Computed values

Formula	System	Functional	Remark	Result
gas-phase reaction Rh(Me-amd)(CO)2 + H2 → RhH(CO)2 + HMe-amd	Me-amd: N,N'-dimethylacetamidinato	transition-state theory on CCSD(T)//PBE0-D3(BJ)	not checked against measurements; the saddle lies below the separated products; a lower saddle may have been missed; oxidative addition wasn't searched	log10 of the pseudo-first-order rate coefficient (s⁻¹) at 400 °C under 100 Pa of the co-reactant -2.3
gas-phase reaction TiEt4 + H2S → TiEt3(SH) + C2H6	-	transition-state theory on r2SCAN-D4//PBE0-D3(BJ)	not checked against measurements; the barrier from the reactants' complex may be much higher	log10 of the pseudo-first-order rate coefficient (s⁻¹) at 200 °C under 100 Pa of the co-reactant -0.7; log10 of the pseudo-first-order rate coefficient (s⁻¹) at 400 °C under 100 Pa of the co-reactant -0.1